Computed values

a-InGaZnO4 model prepared by cooling at 270 K/ps, O atom (bonded to 3 In and 1 Zn; 2.56 Å from the defect) at an O vacancy (charge 0; the missing O was bonded to 1 In, 1 Ga and 2 Zn; nearest metals Zn at 1.7 Å, Zn at 1.7 Å, Ga at 1.7 Å, In at 2.4 Å and In at 3.4 Å) / HSE06 on r2SCAN geometries (remark: such values missed their lab check; a learned potential made the glass; includes a lasting rearrangement of the glass) / nuclear quadrupole coupling constant C_Q of ¹⁷O 2.11 MHz